formula & case & method & result \\
\hline
second transition state in the aqueous cleavage of the Si-O bond of Si(OH)2F-OSiH3 (a cluster model of SiO2) by OH⁻ with N(CH3)4⁺ & 3 further explicit waters, etchant at 1 mol/L, its parts already together, associative path; at this point: Si-O breaks & B3LYP-D4/C-PCM & Si–O distance to the leaving group 2.346 Å; modulus of the imaginary frequency ω$_{i}$ 141 cm-1 \\
transition state in the aqueous cleavage of the Si-O bond of Si(CH3)2(OH)-OH (a cluster model of a low-k organosilicate) by HF with H3O⁺ & 3 further explicit waters, etchant at 1 mol/L, its parts already together, direct path with no adduct; at this point: Si-F forms, Si-O breaks and 3 H transfers & B3LYP-D4/C-PCM & Si–O distance to the leaving group 1.817 Å; modulus of the imaginary frequency ω$_{i}$ 227 cm-1; forming Si–F bond distance 2.289 Å; angle between the incoming and leaving groups at the reaction center 173 degrees \\
second transition state in the aqueous cleavage of the Si-O bond of SiH(SiH3)2-OH (a cluster model of silicon) by F⁻ & 3 further explicit waters, etchant at 1 mol/L, associative path; at this point: Si-O breaks and 2 H transfers & B3LYP-D4/C-PCM & Si–O distance to the leaving group 2.506 Å; modulus of the imaginary frequency ω$_{i}$ 698 cm-1 \\
intermediate IM2 in the attack of H$_{3}$PO$_{4}$ on Si(OSiH$_{3}$)(OH)F-OSiH$_{3}$ (a molecular model of SiO$_{2}$) leading to Si–O cleavage in water & 3 further explicit waters, etchant at 1 mol/L, associative path; at this point: adduct & B3LYP-D4/C-PCM & Si–O distance to the leaving group 1.940 Å \\
the first transition state in the aqueous cleavage of the Si-O bond of SiH2(OH)-OSiH3 (a cluster model of hydrogen silsesquioxane) by H3PO4 & 3 further explicit waters, etchant at 1 mol/L, associative path; at this point: Si-O forms & B3LYP-D4/C-PCM & Si–O distance to the leaving group 1.668 Å; modulus of the imaginary frequency ω$_{i}$ 82 cm-1; forming Si–O bond distance 2.192 Å; angle between the incoming and leaving groups at the reaction center 83 degrees \\
fourth intermediate in the aqueous cleavage of the Si-O bond of Si(OH)F2-OSiH3 (a cluster model of SiO2) by H2F3⁻ & 3 further explicit waters, etchant at 1 mol/L, associative path; at this point: adduct & B3LYP-D4/C-PCM & Si–O distance to the leaving group 1.856 Å \\
second transition state in the aqueous cleavage of the Si-O bond of Si(OSiH3)(OH)2-OSiH3 (a cluster model of SiO2) by acid hydrolysis with H3O⁺ & 3 further explicit waters, etchant at 1 mol/L, associative path; at this point: H transfer & B3LYP-D4/C-PCM & Si–O distance to the leaving group 1.818 Å; modulus of the imaginary frequency ω$_{i}$ 520 cm-1 \\
the first intermediate in the aqueous cleavage of the Si-O bond of Si(OH)2F-OSiH3 (a cluster model of SiO2) by two HF & 3 further explicit waters, etchant at 1 mol/L, its parts already together, associative path; at this point: adduct & B3LYP-D4/C-PCM & Si–O distance to the leaving group 1.642 Å \\
third transition state in the aqueous cleavage of the Si-O bond of SiF3-OSi(OH)2F (a cluster model of SiO2) by water & 3 further explicit waters, in pure water, associative path; at this point: H transfer & B3LYP-D4/C-PCM & Si–O distance to the leaving group 1.906 Å; modulus of the imaginary frequency ω$_{i}$ 306 cm-1 \\
the second transition state in the aqueous cleavage of the Si-O bond of Si(OH)3-OPO(OH)2 (a cluster model of phosphosilicate glass) by H3PO4 & 3 further explicit waters, etchant at 1 mol/L, associative path; at this point: Si-O breaks & B3LYP-D4/C-PCM & Si–O distance to the leaving group 2.128 Å; modulus of the imaginary frequency ω$_{i}$ 107 cm-1 \\
second transition state in the aqueous cleavage of the Si-O bond of Si(CH3)3-OSi(OH)3 (a cluster model of a silylated oxide or low-k film) by OH⁻ & 3 further explicit waters, etchant at 1 mol/L, associative path; at this point: Si-O breaks & B3LYP-D4/C-PCM & Si–O distance to the leaving group 2.277 Å; modulus of the imaginary frequency ω$_{i}$ 88 cm-1 \\
transition state in the aqueous cleavage of the Si-O bond of Si(CH3)3-OSi(OH)3 (a cluster model of a silylated oxide or low-k film) by water (helped by acetic acid) & 3 further explicit waters, etchant at 1 mol/L, direct path with no adduct; at this point: Si-O forms, Si-O breaks and H transfer & B3LYP-D4/C-PCM & Si–O distance to the leaving group 1.970 Å; modulus of the imaginary frequency ω$_{i}$ 338 cm-1; forming Si–O bond distance 2.073 Å; angle between the incoming and leaving groups at the reaction center 174 degrees \\
second intermediate in the aqueous cleavage of the Si-O bond of Si(CH3)2(OH)-OSi(OH)3 (a cluster model of a low-k organosilicate) by water & 3 further explicit waters, in pure water, associative path; at this point: adduct & B3LYP-D4/C-PCM & Si–O distance to the leaving group 1.792 Å \\
the intermediate in the aqueous cleavage of the Si-O bond of Si(OH)3-OSi(OH)3 (a cluster model of SiO2) by F⁻ & no further explicit waters, etchant at 1 mol/L, associative path; at this point: adduct & B3LYP-D4/C-PCM & Si–O distance to the leaving group 1.753 Å; Si–F bond distance (new bond) 1.744 Å; ∠(new ligand–central atom–leaving group) 179 degrees \\
fourth transition state in the aqueous cleavage of the Si-O bond of SiF3-OSi(OH)3 (a cluster model of SiO2) by H2F3⁻ & 3 further explicit waters, etchant at 1 mol/L, associative path; at this point: Si-O breaks and H transfer & B3LYP-D4/C-PCM & Si–O distance to the leaving group 3.131 Å; modulus of the imaginary frequency ω$_{i}$ 54 cm-1 \\
third intermediate in the aqueous cleavage of the Si-O bond of SiF2-O in the ring SiF2O(SiH2O)3 (a cluster model of SiO2) by HF & 3 further explicit waters, etchant at 1 mol/L, associative path; at this point: adduct & B3LYP-D4/C-PCM & Si–O distance to the leaving group 1.698 Å \\